Calculated properties

Q: What does PBE0-D3(BJ) give for the gas-phase reaction MnBr(CO)5 → Mn(CO)5 + Br?
A: The Mn-Br bond distance to the departing ligand in the reactant complex is 2.494 Å, the total Wiberg-Mayer bond index to the leaving ligand is 0.41, the relaxed force constant of the breaking bond is 143 N/m, the net Bader charge on the leaving group in the reactant is -0.50 e and the ΔE_elec for dissociation into unrelaxed fragments is 281 kJ/mol.

Task: estimate the ωB97X-D3(BJ) result for the reactant complex of the gas-phase reaction Si(CH3)3(NHSi(CH3)3) + Si(OH)(CH3)(OSiH3)2 → Si(CH3)(OSiH3)2(OSi(CH3)3) + Si(CH3)3(NH2) (singlet; second reactant: a molecular model of a silanol beside a methyl; surface modeled: a low-k organosilicate).
Answer: ΔS(298 K, 1 bar) relative to separated reactants -207.9 J/(mol K) and net charge of the first reactant fragment from Hirshfeld population analysis 0.09 e

Q: What does LAK on r2SCAN geometries give for an O atom (bonded to 3 In; 2.67 Å from the defect) at interstitial H (charge -1; as a hydroxyl; nearest metals Zn at 2.6 Å, Ga at 2.6 Å, In at 2.8 Å, Ga at 2.9 Å and Zn at 3.3 Å) in non-crystalline In–Ga–Zn oxide with [In]:[Ga]:[Zn] = 3:2:1 (remark: such values missed their lab check; a learned potential made the glass; metals trap two of the electrons, and in HSE06 such forms are almost never as stable as charge +1; includes a lasting rearrangement of the glass)?
A: The ¹⁷O quadrupolar coupling constant C_Q is 5.11 MHz.

Q: What does scalar-relativistic LDA give for an isolated pair of neutral Zr and La atoms (lowest electronic state found, classical scattering by the repulsive part of the potential, by centre-of-mass energy) (remark: not checked against measurements)?
A: The diffusion cross section at 100 eV is 5.42 Å², the diffusion cross section at 300 eV is 3.48 Å², the diffusion cross section at 1000 eV is 1.91 Å² and the diffusion cross section at 3000 eV is 1.03 Å².

Q: What does r2SCAN-D4//ωB97X-D3(BJ) give for the vapor-phase elimination of atomic Cl from CrO2Cl(NH2) to give CrO2(NH2) (remark: not checked against measurements; the double hybrid and the other functionals disagree)?
A: The bond dissociation energy at 0 K is 3.48 eV.

Task: estimate the B3LYP-D4/C-PCM with no outer waters result for the aqueous [WO2(C2H3O2)2(OH)2]²⁻ ion (distorted octahedral, singlet, ligand bound by 2 carboxyl O; ligand, in any protonation state: acetate).
Answer: largest harmonic wavenumber 3792 cm-1

Task: estimate the HISS result for a peroxide-type STH defect (q = +2) in a-InGaZnO (In/Ga/Zn = 10/1/1) (remark: a learned potential made the glass; not checked against measurements, and a related check on crystals missed).
Answer: standard deviation of the transition level ε(+2/0) over sites at the valence band maximum 0.13 eV and site-to-site standard deviation of the +2/0 thermodynamic transition level measured from the valence band maximum (sites at the valence band edge) 0.08 eV

Q: What does RPBE//r2SCAN+rVV10 give for the reaction H2O(g) + H* → OH* + H2(g) (exchange with a surface group; the molecule's H atom bonds to the surface group's H atom, and the rest of the molecule stays on the surface) at a surface Ga atom on H/GaN(0001) (H-covered to 0.75 monolayer, 1.05 nm² periodic surface cell) (remark: not checked against measurements)?
A: The E_ads before reaction (negative = bound) is -0.70 eV, the energy of the separated products relative to the separated reactants is -0.09 eV, the reaction energy from separated reactants to adsorbed products, before desorption is -0.06 eV and the energy required to desorb the gaseous product is -0.03 eV.

Q: What does scalar-relativistic LDA give for an isolated pair of neutral Mg and Sr atoms (lowest electronic state found, relative to the separate atoms) (remark: not checked against measurements)?
A: The interaction energy at a separation of 1.8 Å is 7.679 eV, the interaction energy at a separation of 2 Å is 4.928 eV, the interaction energy at a separation of 2.2 Å is 3.328 eV, the interaction energy at a separation of 2.4 Å is 2.150 eV, the interaction energy at a separation of 2.6 Å is 1.378 eV and the interaction energy at a separation of 2.8 Å is 0.698 eV.

Q: What does DFT (r2SCAN) give for a freestanding 1.05-nm-thick (110)-oriented thin film of RhAl (Pm-3m) (slab of 5 atomic layers, ordered Cl adlayer (8 atoms/nm²) on the top surface, 300 K, transport along [001], projected onto atomic spheres) (remark: the adsorbed atoms are so close that they probably repel and overlap)?
A: The fraction of the ballistic conductance carried by the adsorbed Cl atoms is 2.9 %, the proportion of the total ballistic conductance G_bal on the Al and Rh atoms of plane 1 from the top is 21.7 %, the proportion of the total ballistic conductance G_bal on the Al and Rh atoms of plane 2 from the top is 17.4 %, the proportion of the total ballistic conductance G_bal on the Al and Rh atoms of plane 3 from the top is 12.7 %, the proportion of the total ballistic conductance G_bal on the Al and Rh atoms of plane 4 from the top is 16.4 % and the proportion of the total ballistic conductance G_bal on the Al and Rh atoms of plane 5 from the top is 28.9 %.

Q: What does RPBE//rev-vdW-DF2 give for CH2CHCHCH2O_ads on ruthenium (10-15) (remark: the same calculation in rev-vdW-DF2 missed its lab check)?
A: The energy of formation from CH4(g), H2O(g) and H2(g) is 3.70 eV.

Task: estimate the PBE0-D3(BJ)//ωB97X-D3(BJ) result for the gas-phase DEA reaction IrOCl + e⁻ → IrO⁻ + Cl (remark: not checked against measurements).
Answer: 0 K thermochemical limit for the reaction 2.02 eV

Task: estimate the BEEF-vdW on rescaled rev-vdW-DF2 geometries result for Ga in place of one Ir atom 1.8 Å below the Ir(100) surface (remark: the same calculation in rev-vdW-DF2 missed its lab check on pure metals; the real surface reconstructs, unlike this one).
Answer: formation energy of substitutional Ga at the Ir site relative to GaH3(g) − 3/2 H2(g) and Ir(s) -1.71 eV and segregation energy ΔE_seg referenced to a like site 3.8 Å beneath the surface (negative values favour this site) -0.10 eV

Q: What does DFT (r2SCAN) give for an O atom (bonded to 1 In and 3 Zn at 1.93 to 2.15 Å) in amorphous InGaZnO4 (cooled at 3 K/ps) (defect-free, quenched sample 5) (remark: such values missed their lab check; a learned potential made the glass)?
A: The ¹⁷O quadrupolar coupling constant C_Q is -2.96 MHz and the quadrupolar asymmetry parameter η_Q is 0.35.

Q: What does optB88-vdW//rev-vdW-DF2 give for H2 adsorbed on Mo(110) precovered with 1.8 CH2CHCH2 per nm² (1.12 nm² cell) (remark: the same calculation in rev-vdW-DF2 missed its lab check on clean surfaces; it may split as it lands)?
A: The ΔΔE_ads vs. clean surface (positive = weaker binding) is 0.01 eV.

Task: estimate the DFT (r2SCAN) result for an H atom (neighbours Ga at 1.57 Å (which has 3 O); nearest O at 2.59 and 2.72 Å) at interstitial H (charge -1; as H on metal; nearest metals Ga at 1.6 Å, Zn at 2.4 Å, In at 2.7 Å, In at 3.3 Å and In at 3.3 Å) in non-crystalline In–Ga–Zn oxide with [In]:[Ga]:[Zn] = 2:1:1 (remark: such values missed their lab check, which had only other elements; a learned potential made the glass; usually not the lowest form at this charge).
Answer: ²H NMR quadrupolar coupling parameter C_Q 0.074 MHz and quadrupolar asymmetry parameter η_Q 0.07

Task: estimate the ωB97M-V//ωB97X-D3(BJ) result for the gas-phase dissociative electron attachment e⁻ + MoO2Cl2(py) → MoO2Cl2⁻ + pyridine (py: pyridine) (remark: not checked against measurements).
Answer: 0 K thermochemical limit for the reaction -2.01 eV

Q: What does r2SCAN+rVV10 give for the band of the symmetric Si-Cl stretch of Cl bonded to Si (mixed with the motion of the slab's own bonds; Si-Si stretch of Si bonded to three Cl and Si; one mode per cell) at the reacting site after the step Si-H* + SiCl4 → Si-SiCl3* + HCl on H–Si(100)(2×1) with one Si–H bond per dimer atom (in-plane cell area of 1.2 nm²) (remark: the product may have lower forms)?
A: The d_avg of the bonds involved in the stretching mode is 2.048 Å and the longitudinal interatomic force constant (Cartesian IFC) of the bond is 14.5 eV/Å².

Task: estimate the r2SCAN+rVV10 result for charge-compensated Sr-doped tetragonal HfO2 (P42/nmc) with Sr on 6.25% of cation sites and vacancies on 3.12% of O sites (fully relaxed, single Hf30Sr2O62 SQS) (remark: not checked against measurements; the tetragonal cell is distorted, and is tetragonal only on average).
Answer: pseudocubic lattice parameter, shortest axis 5.091 Å, intermediate edge length of the pseudocubic cell 5.108 Å and longest edge of the pseudocubic cell 5.152 Å

Q: What does scalar-relativistic r2SCAN give for a two-atom system of uncharged Zr and Ba in free space (lowest electronic state found, unrestricted calculation)?
A: The spin-squared expectation value ⟨S²⟩ at 0.8 Å is 2.01, the spin-squared expectation value ⟨S²⟩ at 0.9 Å is 2.01, the spin-squared expectation value ⟨S²⟩ at 1 Å is 2.01, the spin-squared expectation value ⟨S²⟩ at 1.1 Å is 2.02, the spin-squared expectation value ⟨S²⟩ at 1.2 Å is 2.02 and the spin-squared expectation value ⟨S²⟩ at 1.3 Å is 6.01.

Q: What does r2SCAN-D4//ωB97X-D3(BJ) give for the gas-phase dissociative ionization e⁻ + SiMe2(NMe2)2 → SiMe2(NMe2)⁺ + NMe2 + 2 e⁻ (remark: not checked against measurements)?
A: The 0 K thermochemical limit for the reaction is 9.24 eV.

Q: What does DFT (LDA) give for ferroelectric Pca21-phase HfO2 with uncompensated V_O (3.12% of O sites) (coherent with the polar phase's (111) plane at -2% biaxial strain, in its own energetically preferred orientation, Hf32O62 simulation cell) (remark: not checked against measurements)?
A: The pseudocubic lattice parameter, shortest axis is 4.936 Å, the intermediate edge length of the pseudocubic cell is 4.941 Å and the longest edge of the pseudocubic cell is 5.135 Å.

Q: What does RPBE//rev-vdW-DF2 give for the dissociation of SiI2N(C(CH3)(NCH3))(CH3)* into Me-amd* and SiI2* on Co/Si-terminated CoSi(100) (Me-amd: N,N'-dimethylacetamidinate) (remark: not checked against measurements)?
A: The ΔE_r (each adsorbed species calculated separately) is -1.17 eV.

Task: estimate the PBEsol on r2SCAN geometries result for Cu solute in HfC (Fm-3m) (rich limits from the elemental reference phases or the onset of spontaneous vacancy formation, neglecting secondary compound phases) (remark: the same calculation in r2SCAN missed its lab check; this route is in doubt).
Answer: equilibrium activation energy for diffusion by the Hf vacancy mechanism, relative to its most stable site (Hf-rich limit) 14.58 eV and equilibrium activation energy for diffusion by the Hf vacancy mechanism, relative to its most stable site (C-rich limit) 10.92 eV